CuMgZnF6 (space group P42nm)
functional: r2SCAN+U
minimum copper–fluorine bond distance d_min: 1.93 Å
minimum magnesium–fluorine bond distance d_min: 1.94 Å
minimum zinc–fluorine bond distance d_min: 1.97 Å

Ac2C2I (space group C2/c)
functional: r2SCAN+rVV10
closest C–C contact distance: 1.36 Å
minimum actinium–carbon bond distance d_min: 2.52 Å
minimum actinium–iodine bond distance d_min: 3.57 Å

K3Br2Cl (space group P-3m1)
functional: r2SCAN+rVV10
minimum potassium–chlorine bond distance d_min: 3.15 Å
minimum potassium–bromine bond distance d_min: 3.25 Å

ZnIrAsO6 (space group P-31c)
functional: r²SCAN
minimum arsenic–oxygen bond distance d_min: 1.85 Å
minimum iridium–oxygen bond distance d_min: 1.95 Å
minimum zinc–oxygen bond distance d_min: 2.13 Å

Cs3NaMnCl6 (space group R-3c)
functional: r2SCAN+U+rVV10
minimum manganese–chlorine bond distance d_min: 2.57 Å
minimum sodium–chlorine bond distance d_min: 2.83 Å
minimum cesium–chlorine bond distance d_min: 3.42 Å

sodium plutonium tin chloride NaPuSnCl6 (space group P-31c)
functional: r2SCAN+U
minimum plutonium–chlorine bond distance d_min: 2.74 Å
minimum sodium–chlorine bond distance d_min: 2.79 Å
minimum tin–chlorine bond distance d_min: 2.86 Å

Sr2LaPtO6 (space group Fm-3m)
functional: r²SCAN
minimum platinum–oxygen bond distance d_min: 1.95 Å
minimum lanthanum–oxygen bond distance d_min: 2.29 Å
minimum strontium–oxygen bond distance d_min: 3.01 Å

lithium copper indium sulfide LiCuIn2S4 (space group I-4)
functional: r²SCAN
minimum copper–sulfur bond distance d_min: 2.32 Å
minimum lithium–sulfur bond distance d_min: 2.42 Å
minimum indium–sulfur bond distance d_min: 2.48 Å

Ba-Au-Al compound Ba3Au2Al3 (space group Cmcm)
functional: r²SCAN
minimum gold–aluminum bond distance d_min: 2.60 Å
minimum barium–aluminum bond distance d_min: 3.35 Å
minimum barium–gold bond distance d_min: 3.47 Å

Sr2La4Sb3N2 (space group I4/mmm)
functional: r2SCAN+rVV10
minimum lanthanum–nitrogen bond distance d_min: 2.51 Å
minimum strontium–nitrogen bond distance d_min: 2.58 Å
minimum lanthanum–antimony bond distance d_min: 3.35 Å
minimum strontium–antimony bond distance d_min: 3.40 Å

thallium ruthenium oxide Tl2Ru2O7 (space group Fd-3m)
functional: r²SCAN
minimum ruthenium–oxygen bond distance d_min: 1.96 Å
minimum thallium–oxygen bond distance d_min: 2.21 Å

ordered BaTe0.5Se0.5 (space group Pmmn)
functional: r2SCAN+rVV10
minimum barium–selenium bond distance d_min: 3.30 Å
minimum barium–tellurium bond distance d_min: 3.42 Å

C3H13CaO11P (space group P2_1)
functional: r2SCAN+rVV10
minimum hydrogen–oxygen bond distance d_min: 0.97 Å
minimum hydrogen–carbon bond distance d_min: 1.09 Å
minimum carbon–oxygen bond distance d_min: 1.26 Å
minimum phosphorus–oxygen bond distance d_min: 1.49 Å
minimum calcium–oxygen bond distance d_min: 2.26 Å

Na3GdI2Br4 (space group C2)
functional: r2SCAN+rVV10
minimum gadolinium–bromine bond distance d_min: 2.82 Å
minimum sodium–bromine bond distance d_min: 2.94 Å
minimum gadolinium–iodine bond distance d_min: 3.06 Å

silver copper sulfide AgCuS4 (space group P2/c)
functional: r²SCAN
closest S–S contact distance: 2.06 Å
minimum copper–sulfur bond distance d_min: 2.24 Å
minimum silver–sulfur bond distance d_min: 2.53 Å

vanadium chromium zinc carbide V4Cr2Zn3C3 (space group C2/c)
functional: r²SCAN
minimum vanadium–carbon bond distance d_min: 1.98 Å
minimum chromium–carbon bond distance d_min: 2.02 Å
minimum vanadium–zinc bond distance d_min: 2.71 Å